Calculated properties

[HSE06 hybrid DFT] Ba-Zn-Al-Ga compound BaZn2AlGa4 in #71: computed band gap = 0.00 eV
[r2SCAN+D3(BJ)] Mo-Rh-Pt compound MoRh4Pt4 in #139, (100) surface, d_slab = 8.2 Å: computed band gap = 0.00 eV
[r2SCAN+rVV10+SOC] platinum niobium selenide (PtNb2Se6) in #12, free-standing 2D crystal, 2-layer: computed band gap = 0.00 eV
[HISS+SOC] Ta-Mn compound Ta3Mn in #123, (110) surface, d_slab = 4.4 Å: computed band gap = 0.00 eV
[HSE06 hybrid DFT] Fe-Co-Ga compound FeCo6Ga3 in #11, (010) surface, d_slab = 8.0 Å: computed band gap = 0.00 eV
[HSE06 hybrid DFT] LiNbO3-type LiReO3 (11-20), d_slab = 5.1 Å: computed band gap = 0.00 eV
[MS0] bismuth aluminum telluride (BiAlTe3) in #11, (010) surface, d_slab = 16.6 Å: computed band gap = 1.08 eV
[HSE06 hybrid DFT] Ca2Pb3As3O12Br in P63/m: computed band gap = 4.58 eV
[DFT (PBEsol)] RhCo4 in I4/mmm: computed band gap = 0.00 eV
[GW (G0W0 from HSE06)] Ba2Sr2O3 in Cmm2: computed band gap = 0.85 eV
[HSE06 hybrid DFT] titanium cobalt germanide (TiCoGe) in #62, (100) surface, d_slab = 6.1 Å (remark: doubtful): computed band gap = 0.21 eV
[HSEsol] Zr-Ta-Nb compound ZrTa2Nb3 in #123: computed band gap = 0.00 eV
[TASK] WMo2SSe5 in #8, free-standing 2D crystal, thickness 1 layer: computed band gap = 1.81 eV
[HSE06 hybrid DFT] lutetium aluminum gallium carbide (Lu2AlGaC2) in #6: computed band gap = 0.00 eV
[HSE06 hybrid DFT] platinum palladium silver boride (PtPdAgB) in #160: computed band gap = 0.00 eV
[HSE06 hybrid DFT] Co-Rh-Pt-Al compound CoRhPtAl4 in #12: computed band gap = 0.00 eV
[r2SCAN meta-GGA] yttrium palladium boride (Y2Pd6B) in #166, (0001) surface, d_slab = 9.3 Å: computed band gap = 0.00 eV
[HSE06 hybrid DFT] MgSbSe2I in C2/m, (010) surface, 4.0 Å film: computed band gap = 2.92 eV
[HISS] Nb8Au in I4/mmm, (110) surface, 13.7 Å film: computed band gap = 0.00 eV
[vdW-DF3-opt1] Rh-Cu compound RhCu3 in #139, (100) surface, d_slab = 5.5 Å: computed band gap = 0.00 eV
[HSE06 hybrid DFT] Sr-Zn compound SrZn3 in #12, (100) surface, d_slab = 15.2 Å: computed band gap = 0.00 eV
[DFT (PBEsol)] B2 YAl (110), d_slab = 5.0 Å: computed band gap = 0.00 eV
[HSEsol] Pt-Cu-Al compound PtCuAl4 in #12, (100) surface, d_slab = 6.7 Å: computed band gap = 0.00 eV
[HSE06 hybrid DFT] La-Pd-Al compound La2Pd6Al in #166: computed band gap = 0.00 eV
[HSEsol+SOC] Ta-Pt-Ni compound TaPt2Ni in #59, (100) surface, d_slab = 8.8 Å: computed band gap = 0.00 eV
[HSE06 hybrid DFT] La6SbBi5 (010) in #12, d_slab = 13.9 Å: computed band gap = 0.00 eV
[HSE06 hybrid DFT] rubidium lithium tungsten oxide (RbLiWO4) in #82, (100) surface, d_slab = 8.6 Å: computed band gap = 5.77 eV
[HSE03] GaAlBAs3 (010) in #44, d_slab = 11.3 Å: computed band gap = 0.55 eV
[r2SCAN+SOC] Au2SnSb in R-3m, (11-20) surface, 14.2 Å film: computed band gap = 0.00 eV
[DFT (PBEsol)] Ba2MgSO6 in Fm-3m: computed band gap = 1.50 eV
[HISS] BaYNO (100) in #29, d_slab = 10.7 Å: computed band gap = 2.19 eV
[HSE06 hybrid DFT] RbNbI6 in R-3: computed band gap = 1.23 eV